- monoclinic VPo2 (space group C2/m, no. 12): r2SCAN+rVV10 mean atomic volume 28.4 Å³/atom
- triclinic (As4S6)(S8)3 (space group P1, no. 1): r2SCAN+D4 shear modulus μ 3 GPa, Young modulus 8 GPa
- orthorhombic LiClO4 (space group Pnma, no. 62): r2SCAN ρ 2.50 g/cc, ΔE vs. competing phases 64 meV atom⁻¹, cohesive energy E_c 3.02 eV atom⁻¹ [lab value: density = 2.428 g/cm³ (orthorhombic)]
- tetragonal Hf3SbS (space group P4/nmm, no. 129): r2SCAN+D4 mean atomic volume 20.5 Å³/atom
- tetragonal SrCrO3 (space group P4/mmm, no. 123): HSE06 theoretical band-gap energy 2.02 eV
- rhombohedral Cs9K3B24O40Br4 (space group R3m, no. 160): PBE0 mean atomic volume 14.5 Å³/atom
- monoclinic ErCuW2O8 (space group P2/c, no. 13): r2SCAN mean atomic volume 12.0 Å³/atom
- tetragonal Ba5Ir6B6 (space group I4/mmm, no. 139): r2SCAN+rVV10 E_form -0.50 eV atom⁻¹
- orthorhombic TaVO4 (space group Cmmm, no. 65): r2SCAN E_form -2.90 eV atom⁻¹
- Na3Li3Cr2F12 garnet: r2SCAN+U, for its lowest face surface energy 0.58 J m⁻²
- monoclinic Cs2SiTe3 (space group C2/m, no. 12): PBEsol E_form -0.68 eV atom⁻¹
- monoclinic Al3SbP2 (space group Cc, no. 9): r2SCAN+rVV10 E_form -0.52 eV atom⁻¹